Simulation summary

DFT-LDA predicts that Ni3AgCu2Al8 in Pm has a density of states within about 0.4 eV of the Fermi energy of 0.393 states/eV per atom. r²SCAN predicts that the (110) Pt₂ZnSi₂ surface in C2/m, no. 12 (4.1 Å film) has an E_vac − E_F of 4.73 eV. HSE12s predicts that the (100) Ni₄Cu₃ surface in I4/mmm, no. 139 (3.7 Å film) has a calculated band gap of 0.00 eV. PET-OMAD-S (machine-learned potential) predicts that the (110) VWPd₄ surface in P4/mmm, no. 123 (7.7 Å film) has a surface energy γ of 2.23 J/m^2. GGA-PBEsol gives Fe6Ga in C2/m a total magnetic moment per atom of 1.85 Bohr magnetons per atom. PBEsol+DMFT predicts that the Ta(Sc) defect in zircon-type ScVO₄ in I4₁/amd, no. 141 (1 in 6) has a largest paramagnetic-state d-shell local moment at long times of 0.942 Bohr magnetons and a largest instantaneous d-electron local moment of 1.614 Bohr magnetons. r²SCAN gives the neutral Va(Ge) defect in Sr₃GeO₅ in P4̄3m, no. 215 (36-atom cell) a total magnetization of the cell of 4 Bohr magnetons and a maximum site-projected spin moment of 0.694 Bohr magnetons. HSE gives the (112̄0) La₂PdNiSb₂ surface in P6̄m2, no. 187 (4.5 Å film) a calculated min. direct gap of 0.938 eV. HSE predicts that the (100) surface of Pd8Au in I4/mmm (8.3 Å film) has an E_vac − E_F of 4.64 eV. DFT-LDA gives a sheet of MnPt3O8 in R-3m (2 layers) (remark: not the ground state) an electron affinity (EA) of 6.45 eV. HSE predicts that the (001) Cu₄ZrS₄ surface in I4̄2m, no. 121 (10.7 Å film) has an average nearest-neighbor distance of 2.331 Å, a slab thickness between the outermost nuclei of 8.152 Å and a shortest interatomic distance of 2.264 Å. PBEsol+DMFT gives cubic perovskite SrFeO₃ a largest paramagnetic-state d-shell local moment at long times of 3.703 Bohr magnetons and a largest instantaneous d-electron local moment of 3.870 Bohr magnetons. DFT-LDA gives 2H-TaS₂ in P6₃/mmc, no. 194 a density of states within about 0.4 eV of the Fermi energy of 0.647 states/eV per atom. GGA-PBEsol predicts that MgY2Sc in P4/mmm has a wavenumber of the lowest-lying optical phonon at the Brillouin zone centre (negative if imaginary) of 85.65 cm⁻¹. HSE gives the Si(Al) defect in BaAl in R3̄m, no. 166 (1 in 14) an energy of substitution of -0.41 eV. DFT-LDA gives K₂HfH₆ in P6̄2m, no. 189 a V/N of 11.7 Å³ per atom. WC gives Cr substituting for Co in CoPt3 in Pm-3m (1 in 8) a density of states within about 0.4 eV of the Fermi energy of 1.340 states/eV per atom, a DOS spin polarization near E_F of -34.96 % and a maximum site-projected spin moment of 2.404 Bohr magnetons. SevenNet-l3i5 (machine-learned potential) predicts that the neutral Va(Ga) defect (site 1 of 6) in a sheet of Ga₆Se₅S (36-atom cell, from the pure elements) has a formation enthalpy of 2.19 eV. GGA-PBEsol gives AlP₃ in R3̄m, no. 166 an elastic tensor component C33 of 111.9 GPa, an elastic tensor component C44 of 29.87 GPa, a VRH Poisson's ratio of 0.277, a polycrystalline longitudinal sound velocity of 6.702 km/s, an isotropic aggregate V_S of 3.720 km/s and a θ_D from elastic constants of 484.3 K. SOGGA gives the (112̄0) Mg₂Ti₄CN surface in P3̄m1, no. 164 (7.6 Å film) (remark: doubtful: it includes the strain energy of another functional's geometry) a surface energy γ of 2.21 J/m^2. r2SCAN+SOC predicts that the (110) RhPtPd₂Ga₂ surface in Pmc2₁, no. 26 (7.2 Å film) has an E_vac − E_F of 4.73 eV. HISS predicts that the neutral Yᵢ defect in Y₄AuAl₃ in P4/mmm, no. 123 (32-atom cell) (remark: doubtful) has a density of states within about 0.4 eV of the Fermi energy of 0.476 states/eV per atom. MACE-MPA-0 (machine-learned potential) predicts that WNi₃Zn₂ in P4/mmm, no. 123 has an elastic tensor component C44 of 111.4 GPa, a VRH Poisson's ratio of 0.320, a polycrystalline longitudinal sound velocity of 4.952 km/s, an isotropic aggregate V_S of 2.550 km/s and a θ_D from elastic constants of 366.5 K. HSE gives the Pd(Ca) defect in pyrochlore Ca₂Ta₂O₇ (1 in 8) a calculated width of the largest electronic gap close to E_F of 2.251 eV and a calculated HOMO-LUMO gap of 2.251 eV. MVS gives the (001) surface of YGe in I41/amd (16.0 Å film) an E_vac − E_F of 2.34 eV. HSE predicts that GaI₂ in C2, no. 5 has a formation energy from the elements of -0.62 eV per atom. r²SCAN gives the (110) surface of Hf2TaNi in P4/mmm (13.2 Å film) an E_vac − E_F of 4.16 eV. HSE gives Nb₅Se₄ in I4/m, no. 87 a density of states within about 0.4 eV of the Fermi energy of 0.395 states/eV per atom. DFT-LDA predicts that the (100) K₂CaBr₄ surface in C2/m, no. 12 (18.3 Å film) has an electron affinity (EA) of 2.01 eV. GGA-PBEsol predicts that the neutral W(Y) defect in LiYW₂O₈ in P2/c, no. 13 (48-atom cell, from the pure elements) has a formation enthalpy of 6.99 eV. PET-OMat-S (machine-learned potential) gives LaZnNiGe₂ in I4̄m2, no. 119 a wavenumber of the lowest-lying optical phonon at the Brillouin zone centre (negative if imaginary) of 41.18 cm⁻¹. r²SCAN gives FrAgS in Cmcm, no. 63 an electron band mass of 0.38 mₑ.